First-principles data

formula  symmetry  case  functional  remark  result
BaCaAsBr  R-3m  on the lattice of BaCaSbBr  hybrid DFT (HSE06)  -  calculated energy band gap 2.57 eV
ScY4N5  I4/m  -  PET-MAD-S 1.6 (machine-learned potential)  without LO-TO splitting  highest Γ-point phonon frequency 496 cm-1